Computed values

At the transition-state theory on optB88-vdW//r2SCAN+rVV10 level, the reaction MoCl5 → MoCl5* (between the inhibitors) at a full inhibitor layer of butanethiol (bound by BuSH → C4H9S* + ½ H2; 5.9 per nm²) on clean Mo(110) (1.54 nm² slab cell, gas phase at 10 Pa) (remark: not checked against measurements; each molecule is taken to wait as the bound ion; from a constrained structure, not a true saddle; the adsorbed precursor is ionized, so this holds only at about one per cell; the inhibitors move aside, over an unknown barrier; the top may be a constrained point on the way into the layer; with estimated vibrations) shows a log10 of the forward rate constant from the adsorbed state (s⁻¹) at 400 °C of -10.8.
At the HSE06 ΔSCF on r2SCAN+rVV10 geometries level, a Hf atom (bonded to 4 Cl, and to 2 F of the surface) of intact adsorbed HfCl4 on fluorinated monoclinic HfO2(-111), with 18.3 F per nm² (coverage 0.76 per nm²) (remark: its lab check passed, but had no case like this; the surface is metastable, as it has a lower form; partly dissociated, with a bond stretched by over 18%; a bond of the surface opens; less sure for a transition metal in a compound) shows a XPS chemical shift of Hf 4f7/2 from the substrate component of -0.18 eV.
At the DD-r2SCAN level, an antimony substitutional on nitrogen in wurtzite GaN (P6_3mc, #186) (spin magnetic moments of 1 and 0 μB in charge states +1 and 0, respectively) (remark: such values missed their lab check) shows an emission linewidth at 0 K for electron capture by the +1 charge state of 0.40 eV and a PL band width W(0 K) for hole capture by the 0 state of 0.36 eV.
At the HSE06 on r2SCAN+rVV10 geometries level, a monolayer of MoS2 atop a polar Al2Se3 monolayer isostructural with α-In2Se3 (commensurate 2×2/√3×√3 heterobilayer, twist angle 30°, strain applied to the polar layer, whose dipole points away from MoS2 on its 6-fold coordinated face) (remark: not checked against measurements) shows a valence band maximum relative to the vacuum above (at Γ in the supercell's folded zone) of -6.370 eV, a fraction of the VBM probability density in layer 1 from the bottom of 4 %, a fraction of the VBM probability density in layer 2 from the bottom of 96 %, a conduction band minimum relative to the vacuum above (at M in the supercell's folded zone) of -4.739 eV, a fraction of the CBM state localized on layer 1 from the bottom of 99 % and a fraction of the CBM state localized on layer 2 from the bottom of 1 %.
According to r2SCAN-D4//ωB97X-D3(BJ), the gas-phase dissociative ionization e⁻ + Ru(allyl)I(CO) → Ru(allyl)(CO)⁺ + I + 2 e⁻ (remark: not checked against measurements) has a reaction threshold energy from thermochemistry at 0 K of 10.07 eV.
At the r2SCAN + spin-orbit coupling level, Ba2Pd (Pnma, #62) (r2SCAN-relaxed structure, b < a < c) shows a resistivity–mean free path product for transport along a, constant-λ approximation of 26.1 ×10⁻¹⁶ Ω m², a ρλ along the b axis at constant λ of 29.5 ×10⁻¹⁶ Ω m², a ρλ along the c axis at constant λ of 65.1 ×10⁻¹⁶ Ω m² and a ρ×λ figure of merit (constant mean free path, from the isotropic average of the conductivity tensor) of 34.2 ×10⁻¹⁶ Ω m².
According to optB88-vdW//rev-vdW-DF2, SiF* → F* + Si* on Ir(211) (remark: the same calculation in rev-vdW-DF2 missed its lab check) has an activation energy from the adsorbed reactant of 1.91 eV.
At the HISS level, O vacancy in amorphous Ga–Zn–O with a cation ratio Ga:Zn of 1:5 (E_F at CBM, ½O2 as reference state, 150-atom structure no. 2) (remark: a learned potential made the glass; not checked against measurements; corrected for the glass's own relaxation) shows a defect formation energy at the lowest-energy site, q = 0 of 2.64 eV.
According to HSE06 on r2SCAN geometries, an O atom (bonded to 2 In and 2 Ga; 2.73 Å from the defect) at an O vacancy holding one H (charge +1; as H on metal; the missing O was bonded to 1 In and 2 Ga; nearest metals Ga at 1.8 Å, Ga at 2.2 Å, In at 2.5 Å, Ga at 2.8 Å and In at 3.6 Å) in amorphous In-Ga-O with In:Ga = 1:1 (remark: such values missed their lab check; a learned potential made the glass) has a ¹⁷O NMR quadrupolar coupling parameter C_Q of -3.06 MHz.
According to transition-state theory on r2SCAN+rVV10, the reaction O-[C4H12NSi]* + AlMe3 → O-AlMe2* + [C4H12NSi]Me (AlMe3 = trimethylaluminium) at a full inhibitor layer of bis(dimethylamino)dimethylsilane (bound by SiMe2(NMe2)2 + H* → SiC4H12N* + C2H7N; 2.1 per nm²), less one molecule per cell, on amorphous SiO2 with 4.1 OH per 100 Å² of surface (1.45 nm² slab cell, gas phase at 10 Pa) (remark: not checked against measurements; one patch of a glass that a learned potential made; the reference layer relaxed to a lower form; the slab has a lower form; with estimated vibrations) has a log10(r_net / s⁻¹) per site at 150 °C, competing reactions neglected of -12.5, a log10(r_net / s⁻¹) per site at 250 °C, competing reactions neglected of -9.8 and a log10(r_net / s⁻¹) per site at 350 °C, competing reactions neglected of -8.2.
At the LAK on r2SCAN geometries level, a Ga atom (bonded to 4 O; 3.47 Å from the defect) at interstitial H (charge +1; as a hydroxyl; nearest metals Zn at 2.4 Å, Ga at 2.5 Å, Ga at 2.6 Å, In at 2.8 Å and In at 3.0 Å) in amorphous InGaZnO4 of low density (4.75 g/cm³) (remark: such values missed their lab check; a learned potential made the glass; includes a lasting rearrangement of the glass) shows a C_Q (e²qQ/h) of ⁷¹Ga of 14.4 MHz.
According to optB88-vdW//r2SCAN+rVV10, HfCl4 adsorbed on a full inhibitor layer of bis(dimethylamino)dimethylsilane (bound by SiMe2(NMe2)2 + H* → SiC4H12N* + C2H7N; 1.8 per nm²), less one molecule per cell, on amorphous Al2O3 with 7.2 OH per 100 Å² of surface (simulation cell cross-section 1.11 nm²) (remark: not checked against measurements; includes a rearrangement of the surface; one patch of a glass that a learned potential made; the slab has a lower form) has an adsorption energy for molecular (undissociated) adsorption, negative if favorable of -2.50 eV.
According to r2SCAN+rVV10 on rescaled rev-vdW-DF2 geometries, Pt_Mo in MoSi2(112) (tetragonal, Si-terminated, site depth 5.0 Å) (remark: the same calculation in rev-vdW-DF2 missed its lab check on pure metals) has a substitution energy E_sub (Pt on the Mo site, elemental solid reference states) of 1.57 eV.
According to HSE06 (partly with r2SCAN force constants) + T-matrix and Boltzmann transport, a phosphorus substitutional on antimony in zincblende GaSb (F-43m, #216) (charge state q = 0) (remark: the same calculation in r2SCAN missed its lab check) has a κ_lat(300 K) at a defect concentration of 1×10¹⁷ cm⁻³ of 40.8 W/(m·K), a κ_lat(300 K) at a defect concentration of 1×10¹⁸ cm⁻³ of 40.6 W/(m·K), a lattice thermal conductivity (LTC) with 1 × 10^19 defects/cm^3 at T = 300 K of 39.0 W/(m·K), a lattice thermal conductivity at 300 K for a defect concentration of 1 × 10²⁰ cm⁻³ of 29.4 W/(m·K) and a κ_L at 300 K with 1 × 10²¹ defects/cm³ of 12.7 W/(m·K).
According to harmonic transition-state theory on r2SCAN+rVV10//rev-vdW-DF2, CH3C(CH3)O* decomposition to CH3CCH3* + O* on the Si termination of C49-TiSi2(021) in the a < c < b cell setting (remark: the same calculation in rev-vdW-DF2 missed its lab check on barriers) has a log10(k_rev/s⁻¹) at 300 °C, per site at unit coverages of 3.9 and a log10 of the reactive sticking coefficient at 300 °C of 0.0.
At the LC-ωPBE-D3(BJ)/SMD//B3LYP-D4 with no outer waters level, the aqueous conversion of C5H2F6O2 (singlet, closed by a hydrogen bond from an acidic OH to another of its oxygens, protonated at carbonyl O) to C5H2F6O2 (singlet, protonated at C) (ligand, in any protonation state: hexafluoroacetylacetonate) (remark: not checked against measurements) shows a standard Gibbs free energy change at 25 °C of 0.3 kJ mol⁻¹.
At the RPBE//rev-vdW-DF2 level, CHC adlayer on the N/Ti-terminated TiN(100) surface (cell cross-section 1.07 nm^2) (remark: not checked against measurements; at best metastable in rev-vdW-DF2) shows a mean formation energy per adsorbate at 10.2 per nm², against CH4(g) and H2(g) of 5.27 eV.
According to ωB97M-V//ωB97X-D3(BJ), the gas-phase dissociation EtSH⁺ → CH3CHSH⁺ + H (parent molecule: ethanethiol) (remark: not checked against measurements) has a D(0 K) of 1.63 eV.
At the RPBE-D3//r2SCAN+rVV10 level, HfCl4 on β-Si3N4(0001) with surface coverages of 6.0 OH/nm² and 6.0 NH/nm² (undissociated, 0.67 molecules/nm²) (remark: not checked against measurements; the surface is metastable, as it has a lower form; a bond of the surface opens) shows an E_ads (negative for stable adsorption) of -1.12 eV.
According to PBEsol, rutile TiO2 with 1 Al_Ti and 1 H_i per 8-f.u. cell ((101) film strained to lattice-match IrO2, minimum-energy configuration among those sampled, P1 space group, ideal rutile coordinate system) (remark: the same calculation in PBEsol on the r2SCAN+rVV10 structure missed its lab check; for one orientation of the dopants) has an aa component of the electronic dielectric tensor of 6.67, an ε_∞ (E ∥ b) of 6.39 and a c-axis electronic dielectric constant of 7.53.
According to rev-vdW-DF2, the band of the bend of SiH bonded to Ge and two Si (2 modes per cell) at the reacting site after the step SiH2Cl* → SiH* + HCl(g) (at two bonded surface atoms (Ge-SiH2Cl and Ge-H)) on otherwise H-covered Si(110) (1.3 nm² cell) (remark: the product may have lower forms) has a mean harmonic wavenumber weighted by IR intensity of 610 cm⁻¹.
According to r2SCAN+rVV10, Ti/1T-PtS2 monolayer with one upper-face S monovacancy (one Ti atom, no substrate) (remark: this method missed its lab check; a lower state that displaces an atom of the sheet isn't counted) has a binding energy at the most stable site, relative to the free atom (positive = bound) of 5.93 eV and an adsorption energy at the most stable site relative to bulk Ti, negative if more stable than the bulk of -1.05 eV.
According to RPBE ΔSCF on r2SCAN+rVV10 geometries, a C atom (in CH3; bonded to 3 H, and to 3 W of the surface) of reacted SiMe2(NMe2)2 (split into C5H15N2Si (on W) and CH3 (on W)) on clean W(110) (adsorbate coverage of 0.88 per nm²) (remark: not checked against measurements; other products may be lower) has a work-function-corrected C 1s BE shift (adsorbate-free surface Φ added) relative to C bonded to 3 H and Si in gas-phase Me2Si(NMe2)2 of -0.31 eV.
At the r2SCAN ΔSCF on r2SCAN+rVV10 geometries level, a Br atom (in AlBr2; bonded to Al; accepting 3 H bonds from N; one of 2 alike) of the adsorbed product of the step N-H* + AlBr3 → N-AlBr2* + HBr on AlN(10-10) slab with each top Al terminated by a single NH2 and each top N by a single H (adsorbate coverage of 1.08 per nm²) (remark: its lab check passed, but had no case like this; the product may have lower forms) shows a Br 3d5/2 binding energy (referenced to the vacuum level of the adsorbate-free surface, calibrated to one measured line) of 73.24 eV.